First-principles data

| crystal | space group | case | theory | spin density integrated over the atom's Voronoi cell [electrons] | d-orbital spin population in the atom's PAW sphere [electrons] |
|---|---|---|---|---|---|
| monoclinic hafnium(IV) oxide | P21/c | W substitutional on Hf complexed with a vacancy on the O sublattice, charge -1, spin 3/2, on the O site with 3 Hf at a mean 2.08 Å, about C1 symmetry, nucleus: Hf with 7 O at 2.07 to 2.27 Å, 3.51 Å from the atom with the most spin | HSE06 hybrid DFT | 0.011 | 0.010 |